First-principles data

r²SCAN+rVV10 predicts that Fe2CuTlO4 in Fmm2 has a maximum magnetic moment on an individual atom of 3.47 μ_B, a saturation magnetisation μ_0M_s of 0.00 T and an energy of the lowest non-ferromagnetic order relative to the ferromagnetic state of -352 meV per magnetic atom. r²SCAN+U gives Cu2MnO3 in Cm an average volume per atom of 11.4 Å3/atom. r²SCAN+rVV10 gives Mn9Ba3Sb2As6 in I-4m2 a ρ_calc of 5.67 g/cm3, a formation energy with respect to competing phases of 37 meV per atom and a cohesive energy of the solid of 3.85 eV atom⁻¹. r²SCAN predicts that HfBe2Ba2O6 in R-3m has a ρ_calc of 6.41 g/cm3, a formation energy with respect to competing phases of 29 meV per atom and a cohesive energy of the solid of 6.42 eV atom⁻¹. r²SCAN gives Sr8(O2)9 in P-1 an average volume per atom of 14.5 Å3/atom. r²SCAN predicts that GaSrBO4 in I-4 has a magnetic moment of 0.00 μB/atom. r²SCAN+rVV10 predicts that CsMgFeS3 in Ama2 has a magnetic moment of 0.00 μB/atom. r²SCAN+U predicts that double perovskite WCdBa2O6 has a magnetic moment of 0.00 μB/atom. r²SCAN+rVV10 predicts that KLa2I5 in I4/mcm has a formation energy from the elements of -1.62 eV atom⁻¹. GGA-PBE predicts that ZnBa2F6 in P-3m1 has a ρ_calc of 5.54 g/cm3, a formation energy with respect to competing phases of 37 meV per atom and a cohesive energy of the solid of 4.64 eV atom⁻¹. r²SCAN+rVV10 gives potassium triniobate in P21/m a magnetic moment of 0.00 μB/atom. r²SCAN gives Ba2ZnO2Br2 in I4/mmm a shear elastic modulus of 24 GPa and a modulus of elasticity of 61 GPa. r²SCAN+rVV10 gives VBeZnN3 in Cc a formation energy from the elements of -0.88 eV atom⁻¹. r²SCAN+rVV10 gives silver bismuth tetraiodide in Imma (remark: the crystal is unstable) a ΔE_rxn for decomposition yielding solid iodine of 0.43 eV per I atom. PBEsol+U+V gives VCsF3 in P63/mmc (element: V) a mean linear-response U of 5.73 eV, an average metal–ligand intersite Hubbard V from linear response of 1.05 eV and a d-orbital contribution to the valence band maximum from PBEsol+U+V of 83 %. r²SCAN predicts that Mg2CdAs2 in P3m1 has an average volume per atom of 21.7 Å3/atom.